[r2SCAN meta-GGA] ScTc2 (Fd-3m, cubic): formation energy from the elements = -0.29 eV per atom
[r2SCAN meta-GGA] ZrFeCo (Imma): formation energy from the elements = -0.21 eV per atom
[r2SCAN meta-GGA] LuAg3O6 (P3121, trigonal): formation energy from the elements = -1.01 eV per atom
[r2SCAN meta-GGA] Ba26EuGe12O3 (I4/m, tetragonal): formation energy from the elements = -0.92 eV per atom
[r2SCAN meta-GGA] Ac2CdAs2P2 (P21, monoclinic): formation energy from the elements = -1.04 eV per atom
[r2SCAN meta-GGA] La8Ru2Bi7 (R-3m): formation energy from the elements = -0.88 eV per atom
[HSE06 hybrid DFT] La2VO5 (Pnma): formation energy from the elements = -3.31 eV per atom
[r2SCAN meta-GGA] Ca3Sc8ThO16 (P21, monoclinic): formation energy from the elements = -3.63 eV per atom